HSE06 run on YNiSiN (space group P4/nmm) (remark: doubtful: it includes the strain energy of another functional's geometry) finished: formation energy = -1.2 eV per atom
BEEF-vdW run on BaPbTaNbO6 (space group I4/mmm) (remark: doubtful: it includes the strain energy of another functional's geometry) finished: formation energy = -2.5 eV per atom
PBEsol run on In2S2Se (space group R-3m) (remark: doubtful: it includes the strain energy of another functional's geometry) finished: formation energy = -0.5 eV per atom
PBEsol run on Au4Cu (space group I4/m) finished: formation energy = 0.0 eV per atom
r2SCAN run on Mn4Fe2Pt2PdNi (space group I4mm) finished: formation energy = -0.3 eV per atom
PBEsol run on Ca2ScSbO6 (space group Fm-3m) finished: formation energy = -2.7 eV per atom
MS-B86bl run on Cr3Pd2 (space group I4/mmm) (remark: doubtful: it includes the strain energy of another functional's geometry) finished: formation energy = 0.2 eV per atom
HSE06 run on ordered YTe0.5S0.5 (space group P63/mmc) (remark: doubtful: it includes the strain energy of another functional's geometry) finished: formation energy = -1.9 eV per atom
LDA run on Na2TcI6 (space group R-3), ultrathin sheet, 1 monolayer (remark: doubtful: it includes the strain energy of another functional's geometry) finished: formation energy = -0.8 eV per atom
PET-OMat-S (machine-learned potential) run on ordered Ta0.5Nb0.5WCo3Ni3 (space group Imm2) finished: formation energy = -0.2 eV per atom
r2SCAN+D3(BJ) run on PdTaF6 (space group C2/m), ultrathin sheet, 1 monolayer finished: formation energy = -2.6 eV per atom
PBEsol run on Ca2PbBr6 (space group P-31m) finished: formation energy = -1.8 eV per atom